When GeScSbSe [P3m1] is calculated with DFT-LDA (remark: doubtful: the gap is so narrow that the bands may be inverted), the hole mass (harmonic mean over directions) is 1.067 m_e. We ran BEEF-vdW on K<sub>2</sub>CdGeO<sub>4</sub> [I-4] (remark: doubtful) and found that its hole mass (harmonic mean over directions) is 6.221 m_e. We ran rMS-RPBEl on LiICl<sub>2</sub> [R-3m] (remark: doubtful: it relaxed to a cell whose proportions differ from the given one's by over 8%) and found that its hole mass (harmonic mean over directions) is 4.936 m_e. When Zn2Al2S2Se3 [P-3m1] is calculated with MGGAC, the hole mass (harmonic mean over directions) is 0.606 m_e. We ran DFT (PBEsol) on RbNa<sub>2</sub>Sc<sub>3</sub>Se<sub>6</sub> [Cm] (remark: doubtful) and found that its hole mass (harmonic mean over directions) is 0.410 m_e. We ran AK13 on Sn<sub>3</sub>SSe<sub>5</sub> [R3] and found that its hole mass (harmonic mean over directions) is 1.164 m_e. We ran DFT (PBEsol) on Cs<sub>2</sub>H<sub>4</sub>AsP [Imm2] and found that its hole mass (harmonic mean over directions) is 0.531 m_e, its shear modulus (Hill average) is 8.63 GPa, its Young's modulus (Hill average) is 21.19 GPa, its highest zone-centre vibration of the computed cell is 2188 cm⁻¹, its energy of mixing from CsH2As and CsH2P in the Amm2 structure is 1.013 meV/atom and its Poisson's ratio (Hill average) is 0.228. When In<sub>2</sub>WO<sub>6</sub> [P-31m] is calculated with LAK, the hole mass (harmonic mean over directions) is 1.152 m_e. We ran r2SCAN meta-GGA on Mg3CdO4 [Imm2] and found that its hole mass (harmonic mean over directions) is 2.022 m_e. When KNa<sub>2</sub>As [Fm-3m] is calculated with DFT-LDA, the hole mass (harmonic mean over directions) is 0.203 m_e, the shear modulus (Hill average) is 16.80 GPa, the Young's modulus (Hill average) is 41.55 GPa, the elastic constant C11 is 43.38 GPa and the elastic constant C12 is 17.81 GPa. When MgZn<sub>4</sub>Se<sub>4</sub>Te [Cm] is calculated with HSE06 hybrid DFT (remark: doubtful), the hole mass (harmonic mean over directions) is 0.358 m_e. We ran DFT-LDA on RbLaO<sub>2</sub> [R3m] (remark: doubtful) and found that its hole mass (harmonic mean over directions) is 2.736 m_e. We ran optB86b-vdW on YScNb<sub>2</sub>O<sub>8</sub> [P2] (remark: doubtful) and found that its hole mass (harmonic mean over directions) is 1.968 m_e. We ran r2SCAN+rVV10 on Zn<sub>2</sub>SnGeO<sub>6</sub> [R3] and found that its hole mass (harmonic mean over directions) is 2.204 m_e. We ran TASK on BeHg<sub>3</sub>S<sub>4</sub> [P-43m] and found that its hole mass (harmonic mean over directions) is 0.889 m_e. When ordered AlAs<sub>0.8</sub>Sb<sub>0.2</sub> [I-4] is calculated with r2SCAN meta-GGA, the hole mass (harmonic mean over directions) is 0.257 m_e. When BaSnS3 [R-3c] is calculated with vdW-DF-C09 (remark: doubtful: the gap is so narrow that the bands may be inverted), the hole mass (harmonic mean over directions) is 0.435 m_e. When RbKAlF<sub>5</sub> [Pmmm] is calculated with vdW-DF3-opt2 (remark: doubtful), the hole mass (harmonic mean over directions) is 4.316 m_e. When YTl<sub>2</sub>BiSe<sub>4</sub> [P2/m] is calculated with DFT (PBEsol) (remark: doubtful: the gap is so narrow that the bands may be inverted), the hole mass (harmonic mean over directions) is 0.311 m_e. We ran WC on Na3AuO [Pm-3m] and found that its hole mass (harmonic mean over directions) is 0.578 m_e. When Rb2MgSiTe4 [I-42m] is calculated with r2SCAN meta-GGA (remark: doubtful), the hole mass (harmonic mean over directions) is 1.137 m_e. When Cd<sub>2</sub>GeSiAs<sub>4</sub> [I-4] is calculated with DFT-LDA (remark: doubtful: the gap is so narrow that the bands may be inverted), the hole mass (harmonic mean over directions) is 0.048 m_e. When HfGeSi<sub>2</sub>O<sub>8</sub> [Immm] is calculated with r2SCAN meta-GGA, the hole mass (harmonic mean over directions) is 1.517 m_e, the shear modulus (Hill average) is 148.7 GPa, the Young's modulus (Hill average) is 376.9 GPa, the Poisson's ratio (Hill average) is 0.268 and the longitudinal speed of sound in a polycrystal is 8.531 km/s. We ran r2SCAN meta-GGA on Li<sub>3</sub>POSe<sub>3</sub> [Cm] and found that its hole mass (harmonic mean over directions) is 1.055 m_e.